DFT results

crystal; symmetry; functional; remark; result
rhombohedral Tl2Pb3HgCl8; R3m; r²SCAN+rVV10; -; "closest Pb–Cl contact distance 2.81 Å; closest Tl–Cl contact distance 3.00 Å; closest Hg–Cl contact distance 3.22 Å"
Sr4GeN4; P21/c; r²SCAN; -; "number of electrons in occupied 4s states per Ge atom 1.0; occupied Ge 4s band centre relative to the VBM -9.08 eV; number of electrons in occupied 4p states per Ge atom 1.3; occupied Ge 4p band centre relative to the VBM -2.82 eV; number of electrons in occupied 2p states per N atom 4.6; occupied N 2p band centre relative to the VBM -1.20 eV"
tetragonal ScFeRh4Al2; P4/mmm; r²SCAN; -; "electric field gradient Vzz at Sc 0.26 ×10²¹ V/m²; EFG asymmetry parameter η at the Sc site 0.00; Sc NQCC (absolute value) 1.41 MHz; Sc NQR frequency ν_NQR (highest line) 0.301 MHz; electric field gradient Vzz at Fe 2.72 ×10²¹ V/m²; EFG asymmetry parameter η at the Fe site 0.00"
SrAu2Ge2; P4/nmm; r²SCAN; -; heat of formation -0.51 eV/atom
orthorhombic NaAgUSe3; Cmcm; r²SCAN+rVV10; -; heat of formation -1.16 eV/atom
tetragonal Y2TiGe2; P4/mbm; r²SCAN; -; heat of formation -0.84 eV/atom
rhombohedral Sc3Ni2Al7; R-3m; r²SCAN; -; "ε2 at 0.5 eV excluding the intraband (Drude) term 53; ε2 at 0.75 eV excluding the intraband (Drude) term 28; ε2 at 1 eV excluding the intraband (Drude) term 20; ε2 at 1.25 eV excluding the intraband (Drude) term 19; ε2 at 1.5 eV excluding the intraband (Drude) term 21; ε2 at 2 eV excluding the intraband (Drude) term 23"
Ca2PtIrO6; C2/m; r²SCAN; -; 46 component of the elastic stiffness tensor in Voigt notation -5.1 GPa
monoclinic NbNi6Zn5; P2/m; r²SCAN; metallic, and in good metals electrons carry most of the heat; "bulk/shear modulus ratio 3.04; longitudinal speed of sound 5.32 km/s; transverse acoustic velocity 2.55 km/s; average sound velocity 2.86 km/s; Debye temp. 372 K; κL,min 1.1 W/(m K)"
orthorhombic SrIrCu3; Cmcm; r²SCAN; -; "reflectance at a wavelength of 450 nm 50 %; reflectance at a wavelength of 550 nm 53 %; reflectance at a wavelength of 633 nm 52 %; reflectance at a wavelength of 650 nm 53 %"
orthorhombic Mg14ZnMnO16; Pmmm; r²SCAN+U; -; "electron DOS effective mass 0.37 m_e; conduction-band effective DOS at 300 K 5.6e+18 cm⁻³; energy separation to the next conduction band of the same spin 1.35 eV; hole effective mass mh* 4.4 m_e; hole density-of-states effective mass 5.1 m_e; 300 K effective density of valence-band states NV 2.9e+20 cm⁻³"
tetragonal Ti2Ga2Al; P4/m; r²SCAN; -; average interband contribution to Im(ε) in the 800–2500 nm range 31